formula  system  functional  remark  result
amorphous HfO2 film surface with an areal OH density of 6.7/nm²  reaction O-H* + Y(MeCp)3 → O-Y(MeCp)2* + MeCpH (Y(MeCp)3 = tris(methylcyclopentadienyl)yttrium) at a full inhibitor layer of (dimethylamino)trimethylsilane (bound by SiMe3(NMe2) + H* → SiC3H9* + C2H7N; 2.5 per nm²), less one molecule per cell,, in-plane cell area 1.19 nm², pressure of the gas 10 Pa  transition-state theory on r2SCAN+rVV10  not checked against measurements; one patch of a glass that a learned potential made; with estimated vibrations  Arrhenius activation energy referenced to the adsorbed state at 250 °C 1.23 eV; base-10 logarithm of the Arrhenius A factor for reaction from the adsorbed precursor state in s⁻¹ at 250 °C 10.7; log10 of the forward rate constant from the adsorbed state (s⁻¹) at 250 °C -1.1; log10 of the back-reaction rate constant in s⁻¹ at 250 °C 7.7; decadic logarithm of the reaction probability per incident molecule at 250 °C -9.9
amorphous SiO2 film surface with an areal OH density of 4.1/nm²  reaction O-H* + HfCl4 → O-HfCl3* + HCl at a full inhibitor layer of (dimethylamino)dimethyl(octyl)silane (bound by SiMe2(nOct)(NMe2) + H* → SiC10H23* + C2H7N; 2.8 per nm²), less one molecule per cell,, in-plane cell area 1.45 nm², pressure of the gas 10 Pa  transition-state theory on ωB97M-V//r2SCAN+rVV10  not checked against measurements; an unconfirmed saddle; one patch of a glass that a learned potential made; the reference layer relaxed to a lower form; the slab has a lower form; with estimated vibrations  Arrhenius activation energy referenced to the adsorbed state at 250 °C 0.85 eV; log10 of the forward rate constant from the adsorbed state (s⁻¹) at 250 °C 4.9; log10 of the back-reaction rate constant in s⁻¹ at 250 °C 12.3; decadic logarithm of the reaction probability per incident molecule at 250 °C -2.3
bare W(110) slab  reaction [C6H5N]H* + HfCl4 → [C6H5N]HfCl3* + HCl at a full inhibitor layer of aniline (bound by aniline → C6H6N* + ½ H2; 2.7 per nm²), less one molecule per cell,, in-plane cell area 1.48 nm², pressure of the gas 10 Pa  transition-state theory on r2SCAN+rVV10  not checked against measurements; from a constrained structure, not a true saddle; with estimated vibrations  Arrhenius activation energy referenced to the adsorbed state at 250 °C 1.21 eV; base-10 logarithm of the Arrhenius A factor for reaction from the adsorbed precursor state in s⁻¹ at 250 °C 13.1; log10 of the forward rate constant from the adsorbed state (s⁻¹) at 250 °C 1.4; decadic logarithm of the reaction probability per incident molecule at 250 °C 0.0
bare Cu(111) slab  reaction Co(iPr-amd)2 → C16H33CoN4* + H* (by C-H scission; Co(iPr-amd)2 = bis(N,N'-diisopropylacetamidinato)cobalt), in-plane cell area 1.48 nm², pressure of the gas 10 Pa  transition-state theory on rev-vdW-DF2//r2SCAN+rVV10  this method missed its lab check on sticking probabilities; a lower, reacted state exists; the adsorbed molecule has a nearly broken bond  Arrhenius activation energy referenced to the adsorbed state at 250 °C 0.78 eV; log10 of the forward rate constant from the adsorbed state (s⁻¹) at 250 °C 6.0